Relaxed structures from a DFT study of the reaction O-H* + O-Hf(NEtMe)3* → (O)2Hf(NEtMe)2* + HNEtMe (later ligand exchange; following O-H* + Hf(NEtMe)4 → O-Hf(NEtMe)3* + HNEtMe; the grafted Hf is bonded to one O and one OH of the surface) on amorphous Ta2O5 with 4.7 OH per nm²

They can include metastable forms and reference structures, such as a clean host or a free molecule. Learned potentials proposed many of the starting structures, and made any amorphous part.

A slab (C6H26HfN2O66Ta24), relaxed in r2SCAN+rVV10 with the first 49 atoms held:
125
Lattice="11.1278 0 0 -0.443 11.4116 0 0 0 30" pbc="T T F"
H 3.724 9.519 6
H 2.882 7.387 6.176
O 2.842 9.295 6.318
O 2.924 6.495 6.567
H 0.595 9.244 6.573
H 1.854 0.684 7.546
O 0.745 9.534 7.479
H 6.773 5.905 7.679
O 9.882 7.999 7.74
O 7.698 6.181 7.752
O 4.599 10.292 7.785
O 2.536 0.328 8.125
O 4.84 5.154 8.054
Ta 2.679 9.712 8.248
Ta 3.183 6.081 8.387
O 7.596 0.341 8.471
O 9.711 10.951 8.577
H 5.228 4.592 8.747
O 1.61 5.16 8.701
O 10.525 2.332 8.774
O 10.202 5.142 8.752
Ta 9.133 6.652 8.841
O 3.209 7.957 8.753
Ta 5.841 0.005 9.033
O 1.934 2.64 8.963
Ta 10.502 9.309 9.037
O 4.866 1.625 9.154
Ta 9.224 1.087 9.33
Ta 0.372 3.85 9.551
O 7.918 2.576 9.663
O 1.227 9.526 9.707
Ta 3.028 1.444 9.814
O 8.508 8.423 9.819
O 3.427 10.754 9.916
O -0.254 7.551 10.128
O 3.652 5.792 10.381
O 8.093 5.994 10.474
O 5.946 4.169 10.618
O 5.814 10.594 10.649
Ta 7.89 4.029 10.814
O 9.86 3.814 10.904
O 9.649 0.663 11.041
O 5.704 8.032 10.97
O 10.435 9.963 11.014
O 1.763 1.004 11.234
O 3.557 2.826 11.165
O 1.224 3.877 11.188
Ta 7.494 7.897 11.373
O 2.809 8.551 11.393
Ta 0.818 8.472 11.542
Ta 4.331 4.613 11.552
Ta 4.38 9.491 11.635
Ta 0.227 0.015 12.214
O -0.05 2.032 12.548
O 1.36 6.837 12.513
O 7.703 9.388 12.489
O 3.81 11.177 12.542
O 8.005 3.528 12.591
Ta 1.96 2.701 12.711
O 1.024 10.016 12.691
O 10.291 8.075 12.752
O 5.374 5.532 12.871
Ta 10.034 3.596 12.973
O 2.927 4.611 12.969
O 9.997 5.435 12.968
O 7.719 6.818 12.998
O 4.722 8.854 13.345
O 3.559 2.283 13.667
O 9.74 11.086 13.699
O 1.618 0.88 13.765
O 0.785 3.905 13.833
Ta 1.707 5.803 14.012
Ta 3.471 0.35 14.093
Ta 9.638 7.009 14.099
O 7.253 0.026 14.188
Ta 8.207 10.187 14.179
Ta 6.498 5.93 14.325
O 9.413 3.153 14.745
O 2.918 6.951 14.904
O 0.118 6.558 14.959
O 8.68 8.484 14.961
O 2.894 10.058 14.996
O 8.338 5.665 15.149
O 6.287 4.258 15.23
O 5.632 7.165 15.296
Ta 4.192 8.672 15.32
O 4.81 0.835 15.436
Ta 8.016 3.729 15.865
O 2.14 4.811 15.868
O 5.53 9.815 15.899
Ta 6.51 0.296 16.026
H 1.584 4.061 16.093
H 0.789 8.592 16.236
O 8.053 10.759 16.167
O 7.386 2.024 16.274
H 8.227 10.097 16.843
O 3.632 8.175 17.048
H 4.106 3.482 17.132
Hf 2.711 6.409 17.107
H -0.307 9.62 17.141
C 0.5 8.891 17.248
O 8.566 4.234 17.608
H 10.258 7.265 17.634
H 1.354 9.39 17.706
O 6.322 0.12 17.931
C 4.488 3.942 18.044
H 5.584 3.922 17.973
C 0.037 7.708 18.082
N 3.973 5.285 18.194
N 1.053 6.679 18.243
H 5.989 7.185 18.21
H 8.502 3.648 18.368
H 5.566 10.73 18.357
H 4.211 3.31 18.9
H 10.819 5.199 18.9
H 6.656 5.686 18.863
C 5.973 6.512 19.07
H -0.264 8.07 19.079
C 0.631 5.679 19.21
H 1.392 4.903 19.321
C 4.551 6.02 19.319
H 3.912 6.888 19.538
H 6.356 7.049 19.941
H 4.514 5.39 20.221
H 0.46 6.126 20.2

A slab (C6H26HfN2O66Ta24), relaxed in r2SCAN+rVV10 with the first 49 atoms held:
125
Lattice="11.1278 0 0 -0.443 11.4116 0 0 0 30" pbc="T T F"
H 3.724 9.519 6
H 2.882 7.387 6.176
O 2.842 9.295 6.318
O 2.924 6.495 6.567
H 0.595 9.244 6.573
H 1.854 0.684 7.546
O 0.745 9.534 7.479
H 6.773 5.905 7.679
O 9.882 7.999 7.74
O 7.698 6.181 7.752
O 4.599 10.292 7.785
O 2.536 0.328 8.125
O 4.84 5.154 8.054
Ta 2.679 9.712 8.248
Ta 3.183 6.081 8.387
O 7.596 0.341 8.471
O 9.711 10.951 8.577
H 5.228 4.592 8.747
O 1.61 5.16 8.701
O 10.525 2.332 8.774
O 10.202 5.142 8.752
Ta 9.133 6.652 8.841
O 3.209 7.957 8.753
Ta 5.841 0.005 9.033
O 1.934 2.64 8.963
Ta 10.502 9.309 9.037
O 4.866 1.625 9.154
Ta 9.224 1.087 9.33
Ta 0.372 3.85 9.551
O 7.918 2.576 9.663
O 1.227 9.526 9.707
Ta 3.028 1.444 9.814
O 8.508 8.423 9.819
O 3.427 10.754 9.916
O -0.254 7.551 10.128
O 3.652 5.792 10.381
O 8.093 5.994 10.474
O 5.946 4.169 10.618
O 5.814 10.594 10.649
Ta 7.89 4.029 10.814
O 9.86 3.814 10.904
O 9.649 0.663 11.041
O 5.704 8.032 10.97
O 10.435 9.963 11.014
O 1.763 1.004 11.234
O 3.557 2.826 11.165
O 1.224 3.877 11.188
Ta 7.494 7.897 11.373
O 2.809 8.551 11.393
Ta 0.815 8.472 11.543
Ta 4.33 4.612 11.553
Ta 4.379 9.49 11.63
Ta 0.225 0.017 12.213
O -0.052 2.034 12.544
O 1.361 6.846 12.519
O 7.705 9.389 12.486
O 3.801 11.174 12.536
O 8.004 3.53 12.592
Ta 1.955 2.704 12.712
O 10.284 8.077 12.745
O 1.025 10.018 12.69
O 5.374 5.521 12.881
Ta 10.035 3.598 12.973
O 2.925 4.607 12.969
O 9.999 5.437 12.964
O 7.715 6.818 12.998
O 4.724 8.859 13.347
O 3.553 2.275 13.67
O 9.738 11.089 13.699
O 1.607 0.88 13.765
O 0.783 3.908 13.833
Ta 1.714 5.81 14.019
Ta 3.458 0.341 14.085
Ta 9.64 7.008 14.096
O 7.247 0.01 14.184
Ta 8.211 10.181 14.176
Ta 6.499 5.928 14.331
O 9.412 3.149 14.743
O 2.97 6.918 14.886
O 0.121 6.574 14.955
O 8.683 8.482 14.962
O 2.879 10.048 14.996
O 8.344 5.659 15.144
O 6.286 4.268 15.262
O 5.649 7.175 15.301
Ta 4.18 8.668 15.307
O 4.811 0.818 15.413
Ta 8.023 3.725 15.871
O 2.104 4.829 15.872
O 5.506 9.811 15.92
Ta 6.505 0.288 16.018
H 1.521 4.105 16.113
O 8.042 10.753 16.167
O 7.376 2.022 16.264
H 0.809 8.36 16.468
H 3.715 2.986 16.604
H 8.219 10.092 16.843
O 3.615 8.143 17.034
Hf 2.901 6.299 17.139
H 10.766 9.237 17.434
C 0.524 8.601 17.496
O 8.613 4.22 17.602
C 3.652 2.91 17.69
O 6.303 0.145 17.928
H 10.466 6.838 17.886
H 1.334 9.177 17.943
H 3.912 1.889 17.972
H 2.62 3.091 18.006
H 5.637 3.613 18.028
N 4.378 5.281 18.074
H 6.427 5.819 18.175
C 0.213 7.357 18.313
H 8.489 3.686 18.391
C 4.616 3.874 18.354
N 1.333 6.429 18.415
H 5.538 10.763 18.361
H 5.296 7.146 18.474
C 5.464 6.08 18.636
H 0.181 4.806 19.145
H -0.081 7.666 19.328
H 4.605 3.717 19.445
C 1.066 5.406 19.409
H 1.918 4.73 19.513
H 5.558 5.909 19.718
H 0.876 5.85 20.397

A slab (C6H26HfN2O66Ta24), relaxed in r2SCAN+rVV10 with the first 49 atoms held:
125
Lattice="11.1278 0 0 -0.443 11.4116 0 0 0 30" pbc="T T F"
H 3.724 9.519 6
H 2.882 7.387 6.176
O 2.842 9.295 6.318
O 2.924 6.495 6.567
H 0.595 9.244 6.573
H 1.854 0.684 7.546
O 0.745 9.534 7.479
H 6.773 5.905 7.679
O 9.882 7.999 7.74
O 7.698 6.181 7.752
O 4.599 10.292 7.785
O 2.536 0.328 8.125
O 4.84 5.154 8.054
Ta 2.679 9.712 8.248
Ta 3.183 6.081 8.387
O 7.596 0.341 8.471
O 9.711 10.951 8.577
H 5.228 4.592 8.747
O 1.61 5.16 8.701
O 10.525 2.332 8.774
O 10.202 5.142 8.752
Ta 9.133 6.652 8.841
O 3.209 7.957 8.753
Ta 5.841 0.005 9.033
O 1.934 2.64 8.963
Ta 10.502 9.309 9.037
O 4.866 1.625 9.154
Ta 9.224 1.087 9.33
Ta 0.372 3.85 9.551
O 7.918 2.576 9.663
O 1.227 9.526 9.707
Ta 3.028 1.444 9.814
O 8.508 8.423 9.819
O 3.427 10.754 9.916
O -0.254 7.551 10.128
O 3.652 5.792 10.381
O 8.093 5.994 10.474
O 5.946 4.169 10.618
O 5.814 10.594 10.649
Ta 7.89 4.029 10.814
O 9.86 3.814 10.904
O 9.649 0.663 11.041
O 5.704 8.032 10.97
O 10.435 9.963 11.014
O 1.763 1.004 11.234
O 3.557 2.826 11.165
O 1.224 3.877 11.188
Ta 7.494 7.897 11.373
O 2.809 8.551 11.393
Ta 0.818 8.472 11.543
Ta 4.331 4.615 11.554
Ta 4.381 9.49 11.637
Ta 0.224 0.016 12.214
O -0.048 2.033 12.542
O 1.365 6.84 12.522
O 7.704 9.39 12.484
O 3.805 11.173 12.543
O 8.007 3.537 12.593
Ta 1.962 2.699 12.711
O 1.023 10.017 12.691
O 10.292 8.075 12.75
O 5.375 5.538 12.869
Ta 10.041 3.597 12.967
O 2.929 4.606 12.972
O 10.013 5.438 12.977
O 7.725 6.818 12.997
O 4.72 8.853 13.348
O 3.558 2.271 13.664
O 9.73 11.093 13.695
O 1.608 0.878 13.766
O 0.787 3.902 13.835
Ta 1.708 5.802 14.018
Ta 3.457 0.338 14.092
Ta 9.646 7.012 14.102
O 7.227 0.004 14.184
Ta 8.2 10.187 14.175
Ta 6.503 5.934 14.323
O 9.416 3.137 14.733
O 2.95 6.912 14.899
O 0.129 6.587 14.97
O 8.677 8.486 14.954
O 2.877 10.041 14.989
O 8.344 5.658 15.147
O 6.285 4.262 15.223
O 5.642 7.174 15.296
Ta 4.174 8.659 15.322
O 4.787 0.821 15.442
Ta 8.015 3.713 15.846
O 2.106 4.797 15.888
O 5.502 9.807 15.925
Ta 6.489 0.282 16.024
H 1.511 4.077 16.113
O 7.368 2.014 16.243
O 8.039 10.76 16.162
H 8.227 10.113 16.848
O 3.602 8.155 17.041
Hf 2.795 6.332 17.138
H 0.686 8.105 17.086
H 4.253 3.442 17.171
H 9.907 6.44 17.391
O 8.59 4.179 17.591
H 9.442 8.132 17.6
O 6.324 0.14 17.936
H 5.756 3.911 17.954
H 6.128 7.245 18.009
C 10.045 7.322 18.018
C 4.663 3.936 18.053
C 0.388 7.722 18.073
N 4.16 5.288 18.165
H 8.54 3.574 18.336
N 1.291 6.637 18.44
H 5.555 10.759 18.369
H 6.872 5.774 18.647
H 0.518 8.565 18.772
H 4.408 3.34 18.941
C 6.182 6.587 18.88
H 9.652 7.091 19.009
C 4.79 6.071 19.231
H 4.147 6.932 19.462
H 6.605 7.15 19.716
H 0.107 5.558 19.832
C 1.059 6.1 19.763
H 1.856 5.403 20.026
H 4.823 5.466 20.149
H 1.038 6.898 20.521

A slab (C6H26HfN2O66Ta24), relaxed in r2SCAN+rVV10 with the first 49 atoms held:
125
Lattice="11.1278 0 0 -0.443 11.4116 0 0 0 30" pbc="T T F"
H 3.724 9.519 6
H 2.882 7.387 6.176
O 2.842 9.295 6.318
O 2.924 6.495 6.567
H 0.595 9.244 6.573
H 1.854 0.684 7.546
O 0.745 9.534 7.479
H 6.773 5.905 7.679
O 9.882 7.999 7.74
O 7.698 6.181 7.752
O 4.599 10.292 7.785
O 2.536 0.328 8.125
O 4.84 5.154 8.054
Ta 2.679 9.712 8.248
Ta 3.183 6.081 8.387
O 7.596 0.341 8.471
O 9.711 10.951 8.577
H 5.228 4.592 8.747
O 1.61 5.16 8.701
O 10.525 2.332 8.774
O 10.202 5.142 8.752
Ta 9.133 6.652 8.841
O 3.209 7.957 8.753
Ta 5.841 0.005 9.033
O 1.934 2.64 8.963
Ta 10.502 9.309 9.037
O 4.866 1.625 9.154
Ta 9.224 1.087 9.33
Ta 0.372 3.85 9.551
O 7.918 2.576 9.663
O 1.227 9.526 9.707
Ta 3.028 1.444 9.814
O 8.508 8.423 9.819
O 3.427 10.754 9.916
O -0.254 7.551 10.128
O 3.652 5.792 10.381
O 8.093 5.994 10.474
O 5.946 4.169 10.618
O 5.814 10.594 10.649
Ta 7.89 4.029 10.814
O 9.86 3.814 10.904
O 9.649 0.663 11.041
O 5.704 8.032 10.97
O 10.435 9.963 11.014
O 1.763 1.004 11.234
O 3.557 2.826 11.165
O 1.224 3.877 11.188
Ta 7.494 7.897 11.373
O 2.809 8.551 11.393
Ta 4.319 4.612 11.557
Ta 0.795 8.405 11.572
Ta 4.36 9.529 11.557
Ta -0.212 11.397 12.222
O 1.28 6.796 12.491
O 7.705 9.392 12.477
O 3.797 11.164 12.53
O -0.036 2.023 12.553
O 8.001 3.514 12.587
Ta 1.952 2.72 12.714
O 10.212 8.073 12.729
O 0.994 9.98 12.717
O 5.366 5.525 12.874
Ta 10.035 3.576 12.98
O 2.91 4.612 12.961
O 9.971 5.415 13.001
O 7.699 6.81 12.996
O 4.858 8.956 13.314
O 3.59 2.279 13.644
O 9.694 11.106 13.689
O 1.638 0.876 13.784
O 0.78 3.9 13.845
Ta 3.488 0.382 14.09
Ta 1.734 5.805 14.115
Ta 9.635 6.996 14.1
Ta 8.188 10.157 14.183
Ta 6.498 5.911 14.319
O 6.69 11.276 14.251
O 2.992 7.135 14.548
O 9.388 3.116 14.743
O 2.884 10.027 14.936
O 0.122 6.625 14.957
O 8.655 8.471 14.971
Ta 4.119 8.59 15.031
O 6.276 4.238 15.233
O 8.33 5.644 15.159
O 5.657 7.188 15.261
O 4.776 0.793 15.503
O 2.268 5.04 15.835
Ta 7.997 3.707 15.862
Ta 6.489 0.269 16.114
H 1.914 4.203 16.143
O 5.363 9.713 16.072
O 8.018 10.753 16.183
O 7.343 2 16.289
H 8.348 10.212 16.907
O 3.712 8.128 17.041
H 7.224 8.146 17.221
H 3.285 7.292 17.256
H 1.825 11.119 17.46
O 8.521 4.222 17.61
H 9.552 8.232 17.899
O 5.837 11.301 17.939
Hf 4.989 9.451 18.146
H 7.519 6.776 18.261
C 7.445 7.874 18.264
H 8.477 3.633 18.368
H 0.317 10.927 18.363
C 1.401 11.022 18.462
H 1.775 8.912 18.563
C 8.798 8.468 18.654
H 8.726 9.556 18.768
H 2.053 0.53 19.012
N 6.331 8.3 19.108
C 1.994 9.801 19.161
N 3.432 9.882 19.353
H 9.152 8.074 19.608
H 1.505 9.657 20.137
H 3.929 0.332 20.4
H 6.483 6.715 20.488
C 6.396 7.81 20.467
C 3.835 10.706 20.481
H 4.93 10.755 20.551
H 5.487 8.083 21.006
H 7.249 8.219 21.024
H 3.47 10.291 21.43

A slab (C6H26HfN2O66Ta24), relaxed in r2SCAN+rVV10 with the first 49 atoms held:
125
Lattice="11.1278 0 0 -0.443 11.4116 0 0 0 30" pbc="T T F"
H 3.724 9.519 6
H 2.882 7.387 6.176
O 2.842 9.295 6.318
O 2.924 6.495 6.567
H 0.595 9.244 6.573
H 1.854 0.684 7.546
O 0.745 9.534 7.479
H 6.773 5.905 7.679
O 9.882 7.999 7.74
O 7.698 6.181 7.752
O 4.599 10.292 7.785
O 2.536 0.328 8.125
O 4.84 5.154 8.054
Ta 2.679 9.712 8.248
Ta 3.183 6.081 8.387
O 7.596 0.341 8.471
O 9.711 10.951 8.577
H 5.228 4.592 8.747
O 1.61 5.16 8.701
O 10.525 2.332 8.774
O 10.202 5.142 8.752
Ta 9.133 6.652 8.841
O 3.209 7.957 8.753
Ta 5.841 0.005 9.033
O 1.934 2.64 8.963
Ta 10.502 9.309 9.037
O 4.866 1.625 9.154
Ta 9.224 1.087 9.33
Ta 0.372 3.85 9.551
O 7.918 2.576 9.663
O 1.227 9.526 9.707
Ta 3.028 1.444 9.814
O 8.508 8.423 9.819
O 3.427 10.754 9.916
O -0.254 7.551 10.128
O 3.652 5.792 10.381
O 8.093 5.994 10.474
O 5.946 4.169 10.618
O 5.814 10.594 10.649
Ta 7.89 4.029 10.814
O 9.86 3.814 10.904
O 9.649 0.663 11.041
O 5.704 8.032 10.97
O 10.435 9.963 11.014
O 1.763 1.004 11.234
O 3.557 2.826 11.165
O 1.224 3.877 11.188
Ta 7.494 7.897 11.373
O 2.809 8.551 11.393
Ta 4.319 4.612 11.557
Ta 0.795 8.405 11.572
Ta 4.36 9.529 11.558
Ta -0.212 11.397 12.222
O 1.283 6.798 12.494
O 7.705 9.392 12.477
O 3.801 11.167 12.528
O -0.037 2.022 12.553
O 8.001 3.514 12.587
Ta 1.951 2.721 12.713
O 10.214 8.073 12.73
O 0.994 9.981 12.717
O 5.366 5.524 12.876
Ta 10.036 3.576 12.979
O 2.909 4.616 12.958
O 9.97 5.416 12.999
O 7.699 6.809 12.996
O 4.851 8.957 13.318
O 3.591 2.285 13.645
O 9.694 11.106 13.689
O 1.641 0.878 13.784
O 0.778 3.901 13.841
Ta 3.493 0.388 14.089
Ta 1.737 5.807 14.12
Ta 9.638 6.994 14.1
Ta 8.189 10.154 14.183
Ta 6.497 5.915 14.319
O 6.689 11.27 14.252
O 2.98 7.143 14.573
O 9.389 3.121 14.742
O 2.883 10.035 14.937
O 0.122 6.621 14.962
O 8.655 8.469 14.97
Ta 4.118 8.597 15.041
O 6.275 4.244 15.237
O 8.33 5.647 15.159
O 5.655 7.195 15.257
O 4.778 0.798 15.503
O 2.275 5.011 15.821
Ta 7.998 3.71 15.862
Ta 6.492 0.27 16.116
H 1.935 4.161 16.11
O 5.349 9.722 16.092
O 8.016 10.745 16.184
O 7.348 2.002 16.286
H 8.336 10.194 16.904
O 3.709 8.152 17.053
H 7.138 8.111 17.153
H 3.227 7.353 17.287
H 1.623 9.981 17.463
O 8.521 4.224 17.611
H 9.479 8.034 17.773
O 5.852 11.311 17.941
H 7.372 6.696 18.15
C 7.365 7.796 18.18
Hf 4.963 9.478 18.172
H 8.479 3.633 18.367
H 1.358 8.529 18.43
C 1.283 9.618 18.435
H 0.23 9.88 18.545
C 8.759 8.293 18.553
H 8.759 9.38 18.696
N 6.3 8.266 19.064
H 9.113 7.853 19.487
N 3.507 9.978 19.479
C 2.083 10.223 19.572
H 1.903 11.31 19.607
H 6.456 6.648 20.401
C 6.386 7.745 20.411
H 1.71 9.828 20.531
H 5.312 10.463 20.486
C 4.222 10.581 20.596
H 4.478 0.249 20.669
H 5.494 8.014 20.979
H 7.258 8.125 20.959
H 3.953 10.113 21.552
